Simulation summary

Calculations on an N atom (in Cl3H3N2W; bonded to 2 H and N; accepting an H bond from N, donating an H bond to Cl) of the adsorbed product of the step N-WCl4* + N2H4 → N-WCl3(NHNH2)* + HCl (earlier: WCl5 binds at N-H and loses Cl as HCl) on β-Si3N4(0001) with 6.0 NH2 and 6.0 NH per nm² (coverage 0.67 per nm²) with HSE06 ΔSCF on r²SCAN+rVV10 geometries (remark: its lab check passed, but had no case like this; the product may have lower forms) yield a N 1s binding energy (referenced to the vacuum level of the adsorbate-free surface, calibrated to one measured line) of 403.34 eV and a ΔBE(N 1s) vs. the substrate peak of 2.90 eV.